Within r2SCAN+rVV10, hafnium diselenide(0001) surface (R-3m, No. 166) (Se termination above Hf) is found to have an outer atoms move out from slab middle (Se) of 0.00 Å.
CoGe2Y(131) surface (Cmcm, No. 63) (Co termination above Ge) was studied in r2SCAN, where its outer atoms move out from slab middle (Co) equals -0.57 Å.
Within r2SCAN+rVV10, Ge2S5Sb2(0001) surface (P-3m1, No. 164) (S termination above Ge) is found to have an outer atoms move out from slab middle (S) of 0.04 Å.
Within r2SCAN, the (103) surface of CaZn2Si2 (I4/mmm) (ending in Zn over Si) is found to have an outer atoms move out from slab middle (Zn) of -0.28 Å.
BiLa4Pt2(100) surface (Cmcm, No. 63) (BiLa4Pt2 termination above BiLa4Pt2) was studied in r2SCAN, where its outer atoms move out from slab middle (Bi) equals 0.17 Å and its outer atoms move out from slab middle (Pt) equals -0.14 Å.
Within r2SCAN+rVV10, the (001) surface of In3SbTe2 (Immm) (ending in Te over In) is found to have an outer atoms move out from slab middle (Te) of 0.11 Å.
Within r2SCAN, Fe6Ge6Sc(10-11) surface (P6/mmm, No. 191) (2 Ge termination above 3 Fe) is found to have an outer atoms move out from slab middle (Ge) of 0.01 Å.
CuGa4InSe8(101) surface (P-42m, No. 111) (Se termination above Se and Ga) was studied in r2SCAN+rVV10, where its outer atoms move out from slab middle (Se) equals 0.06 Å.
Within r2SCAN+rVV10, MnTe3Zn2(010) surface (Cc, No. 9) (ZnMnTe2 termination above Zn2Te2) is found to have an outer atoms move out from slab middle (Te) of 0.22 Å, an outer atoms move out from slab middle (Mn) of -0.57 Å and an outer atoms move out from slab middle (Zn) of -0.56 Å.
NaO4Rb3Ti(001) surface (P2_1/c, No. 14) (Rb termination above O, Rb and RbNa) was studied in r2SCAN, where its outer atoms move out from slab middle (Rb) equals 0.04 Å.
Within r2SCAN, SnZnZr6(211) surface (Pm-3, No. 200) (2 Zr termination above Zr2ZnSn) is found to have an outer atoms move out from slab middle (Zr) of -0.24 Å.
The (010) surface plane of monoclinic potassium hexachlorostannate(IV) (Cl termination above Cl) was studied in r2SCAN+rVV10, where its outer atoms move out from slab middle (Cl) equals -0.24 Å.
GaNi6W(101) surface (P4/mmm, No. 123) (half a plane of NiGa termination above 2 Ni) was studied in r2SCAN, where its outer atoms move out from slab middle (Ni) equals -0.14 Å and its outer atoms move out from slab middle (Ga) equals -0.17 Å.
melilite CoGe2O7Sr2(100) surface (O termination above Sr) was studied in r2SCAN+U, where its outer atoms move out from slab middle (O) equals -0.31 Å.
Ni3Sn(100) surface (Pmmn, No. 59) (Ni3Sn termination above Ni3Sn) was studied in r2SCAN, where its outer atoms move out from slab middle (Ni) equals -0.07 Å and its outer atoms move out from slab middle (Sn) equals 0.16 Å.
Within r2SCAN, F6GePd(10-11) surface (R-3, No. 148) (half a plane of Pd termination above F) is found to have an outer atoms move out from slab middle (Pd) of -1.30 Å.
cubic perovskite rubidium cadmium trifluoride(210) surface (half a plane of RbF termination above CdF2) was studied in r2SCAN, where its outer atoms move out from slab middle (Rb) equals -0.32 Å and its outer atoms move out from slab middle (F) equals -0.23 Å.
titanium(II) sulfide(10-10) surface (P6_3/mmc, No. 194) (S termination above 2 Ti) was studied in r2SCAN, where its outer atoms move out from slab middle (S) equals 0.04 Å.
Within r2SCAN, AlO4V2(101) surface (I4_1/amd, No. 141) (half a plane of V termination above Al) is found to have an outer atoms move out from slab middle (V) of -0.07 Å.
Ag2F2O6Se2Zr(131) surface (Cmce, No. 64) (F termination above SeO2) was studied in r2SCAN, where its outer atoms move out from slab middle (F) equals 0.52 Å.
Within r2SCAN, AgSr(101) surface (Pnma, No. 62) (Ag termination above 3 Sr) is found to have an outer atoms move out from slab middle (Ag) of -0.24 Å.
N6Nb5(10-12) surface (P6_3/mcm, No. 193) (N termination above Nb, N and Nb) was studied in r2SCAN, where its outer atoms move out from slab middle (N) equals -0.05 Å.
The (110) surface of Zr3Ga2 (P4/mbm) (ending in half a plane of Zr over Zr) was studied in r2SCAN, where its outer atoms move out from slab middle (Zr) equals -0.19 Å.
Within r2SCAN, half-Heusler HfIrSb(100) surface (half a plane of Ir termination above HfSb) is found to have an outer atoms move out from slab middle (Ir) of -0.39 Å.